r2SCAN meta-GGA gives tetragonal Ba1 F1 Mg1 P1 (space group #129) (T = 300 K) an a-axis lattice thermal conductivity of a single 100 nm grain of 5.1 W/(m K), a lattice thermal conductivity along the b axis within a single 100 nm grain of 5.1 W/(m K) and a single-grain lattice thermal conductivity κl (c axis, 100 nm grain) of 1.3 W/(m K). r2SCAN meta-GGA predicts that BaO3 (space group Aea2) (at 300 K) has an a-axis lattice thermal conductivity of a single 100 nm grain of 1.5 W/(m K), a lattice thermal conductivity along the b axis within a single 100 nm grain of 1.9 W/(m K) and a single-grain lattice thermal conductivity κl (c axis, 100 nm grain) of 1.3 W/(m K). r2SCAN meta-GGA predicts that monoclinic As1 Ge2 Hg2 P3 (space group #5) (T = 600 K) has an a-axis lattice thermal conductivity of a single 100 nm grain of 0.67 W/(m K), a lattice thermal conductivity along the b axis within a single 100 nm grain of 0.62 W/(m K) and a single-grain lattice thermal conductivity κl (c axis, 100 nm grain) of 0.65 W/(m K). r²SCAN+rVV10 predicts that tetragonal Ca1 K2 Mg1 Sb2 (space group #115) (T = 600 K) has an a-axis lattice thermal conductivity of a single 100 nm grain of 1.0 W/(m K), a lattice thermal conductivity along the b axis within a single 100 nm grain of 1.0 W/(m K) and a single-grain lattice thermal conductivity κl (c axis, 100 nm grain) of 0.49 W/(m K). r2SCAN meta-GGA predicts that monoclinic Se2 Zr1 (space group #11) (T = 300 K) has an a-axis lattice thermal conductivity of a single 100 nm grain of 2.4 W/(m K), a lattice thermal conductivity along the b axis within a single 100 nm grain of 3.9 W/(m K) and a single-grain lattice thermal conductivity κl (c axis, 100 nm grain) of 4.4 W/(m K). r²SCAN+U gives rhombohedral Ni1 O24 P6 Ti3 V2 (space group #146) (T = 600 K) an a-axis lattice thermal conductivity of a single 100 nm grain of 2.1 W/(m K), a lattice thermal conductivity along the b axis within a single 100 nm grain of 2.1 W/(m K) and a single-grain lattice thermal conductivity κl (c axis, 100 nm grain) of 1.9 W/(m K). r2SCAN meta-GGA predicts that triclinic La2 O7 Si2 (space group #1) (T = 600 K) has an a-axis lattice thermal conductivity of a single 100 nm grain of 1.3 W/(m K), a lattice thermal conductivity along the b axis within a single 100 nm grain of 1.2 W/(m K) and a single-grain lattice thermal conductivity κl (c axis, 100 nm grain) of 1.0 W/(m K). r2SCAN meta-GGA predicts that chalcopyrite ZnSnN2 (T = 300 K) has an a-axis lattice thermal conductivity of a single 100 nm grain of 19 W/(m K), a lattice thermal conductivity along the b axis within a single 100 nm grain of 19 W/(m K) and a single-grain lattice thermal conductivity κl (c axis, 100 nm grain) of 19 W/(m K). r²SCAN+rVV10 gives tetragonal Cu6 Nb1 Ta1 Te8 (space group #115) (T = 300 K) an a-axis lattice thermal conductivity of a single 100 nm grain of 2.5 W/(m K), a lattice thermal conductivity along the b axis within a single 100 nm grain of 2.5 W/(m K) and a single-grain lattice thermal conductivity κl (c axis, 100 nm grain) of 2.6 W/(m K). r²SCAN+rVV10 predicts that demicheleite-(Cl) (BiSCl) (space group Pnma) (at 300 K) has an a-axis lattice thermal conductivity of a single 100 nm grain of 0.50 W/(m K), a lattice thermal conductivity along the b axis within a single 100 nm grain of 2.2 W/(m K) and a single-grain lattice thermal conductivity κl (c axis, 100 nm grain) of 0.59 W/(m K). r2SCAN meta-GGA gives orthorhombic Co2 Ge1 (space group #62) (T = 600 K) (remark: metallic, and in good metals electrons carry most of the heat; the lattice part leaves out scattering by electrons, so may be too high) an a-axis lattice thermal conductivity of a single 100 nm grain of 1.6 W/(m K), a lattice thermal conductivity along the b axis within a single 100 nm grain of 2.5 W/(m K) and a single-grain lattice thermal conductivity κl (c axis, 100 nm grain) of 2.1 W/(m K). r²SCAN+rVV10 predicts that trigonal As1 Ca1 Mg2 Sb1 (space group #156) (T = 600 K) has an a-axis lattice thermal conductivity of a single 100 nm grain of 1.8 W/(m K), a lattice thermal conductivity along the b axis within a single 100 nm grain of 1.8 W/(m K) and a single-grain lattice thermal conductivity κl (c axis, 100 nm grain) of 1.4 W/(m K).